Calculated properties

compound; symmetry; system; method; remark; result
IrAl; Pm-3m; interstitial F, under 1 bar of F2, if no compound forms; PBEsol on rescaled r2SCAN geometries; "not checked against measurements; the real crystal is probably full of vacancies, unlike this ideal one"; "base-10 logarithm of the solid solubility of fluorine at 100 °C in atoms per matrix atom -30.8; base-10 logarithm of the solid solubility of fluorine at 400 °C in atoms per matrix atom -18.7; base-10 logarithm of the solid solubility of fluorine at 800 °C in atoms per matrix atom -13.1"
cobalt monoaluminide (CoAl); #221; F_i center, at 1 bar F2, assuming no compound formation; PBEsol on rescaled r2SCAN geometries; "not checked against measurements; run without spin, though r2SCAN would give the crystal moments"; "base-10 logarithm of the solid solubility of fluorine at 100 °C in atoms per matrix atom -21.5; base-10 logarithm of the solid solubility of fluorine at 400 °C in atoms per matrix atom -13.6; base-10 logarithm of the solid solubility of fluorine at 800 °C in atoms per matrix atom -9.8"
tantalum(III) nitride (TaN); #187; F_i center, at 1 bar F2, assuming no compound formation; r2SCAN+rVV10 on rescaled r2SCAN geometries; not checked against measurements; "base-10 logarithm of the solid solubility of fluorine at 100 °C in atoms per matrix atom -16.9; base-10 logarithm of the solid solubility of fluorine at 400 °C in atoms per matrix atom -11.7; base-10 logarithm of the solid solubility of fluorine at 800 °C in atoms per matrix atom -9.2"
NiAl; Pm-3m; interstitial F, under 1 bar each of HF and H2, if no compound forms; r2SCAN+rVV10 on rescaled r2SCAN geometries; not checked against measurements; "base-10 logarithm of the solid solubility of fluorine at 100 °C in atoms per matrix atom -42.2; base-10 logarithm of the solid solubility of fluorine at 400 °C in atoms per matrix atom -25.1; base-10 logarithm of the solid solubility of fluorine at 800 °C in atoms per matrix atom -17.0"
titanium disilicide (TiSi2); #70; F_i center, p(HF) = p(H2) = 1 bar, assuming no compound formation; RPBE on rescaled r2SCAN geometries; not checked against measurements; "base-10 logarithm of the solid solubility of fluorine at 100 °C in atoms per matrix atom -44.9; base-10 logarithm of the solid solubility of fluorine at 400 °C in atoms per matrix atom -26.8; base-10 logarithm of the solid solubility of fluorine at 800 °C in atoms per matrix atom -18.3"
OsAl; #221; F_i center, p(HF) = p(H2) = 1 bar, assuming no compound formation; RPBE on rescaled r2SCAN geometries; not checked against measurements; "base-10 logarithm of the solid solubility of fluorine at 100 °C in atoms per matrix atom -61.1; base-10 logarithm of the solid solubility of fluorine at 400 °C in atoms per matrix atom -35.6; base-10 logarithm of the solid solubility of fluorine at 800 °C in atoms per matrix atom -23.7"
Ta; Im-3m; F trapped at a vacancy, vacancies in equilibrium, under 1 bar of F2, if no compound forms; PBEsol on rescaled r2SCAN geometries; "not checked against measurements; beyond the dilute limit, so only a formal value"; "base-10 logarithm of the solid solubility of fluorine at 100 °C in atoms per matrix atom -0.7; base-10 logarithm of the solid solubility of fluorine at 400 °C in atoms per matrix atom -1.8"
nickel monosilicide (NiSi); #62; F_i center, at 1 bar F2, assuming no compound formation; RPBE on rescaled r2SCAN geometries; not checked against measurements; "base-10 logarithm of the solid solubility of fluorine at 100 °C in atoms per matrix atom -16.1; base-10 logarithm of the solid solubility of fluorine at 400 °C in atoms per matrix atom -10.8; base-10 logarithm of the solid solubility of fluorine at 800 °C in atoms per matrix atom -8.2"
HfN; Fm-3m; interstitial F, under 1 bar of F2, if no compound forms; r²SCAN; not checked against measurements; "base-10 logarithm of the solid solubility of fluorine at 100 °C in atoms per matrix atom -6.1; base-10 logarithm of the solid solubility of fluorine at 400 °C in atoms per matrix atom -5.6; base-10 logarithm of the solid solubility of fluorine at 800 °C in atoms per matrix atom -5.3"
titanium monosilicide (TiSi); #62; F_i center, at 1 bar F2, assuming no compound formation; PBEsol on rescaled r2SCAN geometries; "not checked against measurements; beyond the dilute limit, so only a formal value"; "base-10 logarithm of the solid solubility of fluorine at 100 °C in atoms per matrix atom 0.6; base-10 logarithm of the solid solubility of fluorine at 400 °C in atoms per matrix atom -1.8"
trinickel aluminide (Ni3Al); #221; F_i center, at 1 bar F2, assuming no compound formation; r2SCAN+rVV10 on rescaled r2SCAN geometries; "not checked against measurements; run without spin, though r2SCAN would give the crystal moments"; "base-10 logarithm of the solid solubility of fluorine at 100 °C in atoms per matrix atom -14.6; base-10 logarithm of the solid solubility of fluorine at 400 °C in atoms per matrix atom -10.0; base-10 logarithm of the solid solubility of fluorine at 800 °C in atoms per matrix atom -7.8"
TiAlN2; #141; F_i center, F pushes one N aside and takes its lattice position, F2 atmosphere at 1 bar, barring compound formation; r2SCAN+rVV10 on rescaled r2SCAN geometries; not checked against measurements; "base-10 logarithm of the solid solubility of fluorine at 100 °C in atoms per matrix atom -29.8; base-10 logarithm of the solid solubility of fluorine at 400 °C in atoms per matrix atom -18.5; base-10 logarithm of the solid solubility of fluorine at 800 °C in atoms per matrix atom -13.1"
aluminium (Al); #225; F_i center, p(HF) = p(H2) = 1 bar, assuming no compound formation; r²SCAN; not checked against measurements; "base-10 logarithm of the solid solubility of fluorine at 100 °C in atoms per matrix atom -12.2; base-10 logarithm of the solid solubility of fluorine at 400 °C in atoms per matrix atom -8.4; base-10 logarithm of the solid solubility of fluorine at 800 °C in atoms per matrix atom -6.6"
dinickel silicide (Ni2Si); #62; F_i center, p(HF) = p(H2) = 1 bar, assuming no compound formation; PBEsol on rescaled r2SCAN geometries; not checked against measurements; "base-10 logarithm of the solid solubility of fluorine at 100 °C in atoms per matrix atom -59.4; base-10 logarithm of the solid solubility of fluorine at 400 °C in atoms per matrix atom -35.0; base-10 logarithm of the solid solubility of fluorine at 800 °C in atoms per matrix atom -23.7"
molybdenum (Mo); #229; F_i center, at 1 bar F2, assuming no compound formation; RPBE on rescaled r2SCAN geometries; not checked against measurements; "base-10 logarithm of the solid solubility of fluorine at 100 °C in atoms per matrix atom -31.2; base-10 logarithm of the solid solubility of fluorine at 400 °C in atoms per matrix atom -19.1; base-10 logarithm of the solid solubility of fluorine at 800 °C in atoms per matrix atom -13.4"
iridium(IV) oxide (IrO2); #136; F_i center, p(HF) = p(H2) = 1 bar, assuming no compound formation; RPBE on rescaled r2SCAN geometries; not checked against measurements; "base-10 logarithm of the solid solubility of fluorine at 100 °C in atoms per matrix atom -72.4; base-10 logarithm of the solid solubility of fluorine at 400 °C in atoms per matrix atom -42.3; base-10 logarithm of the solid solubility of fluorine at 800 °C in atoms per matrix atom -28.2"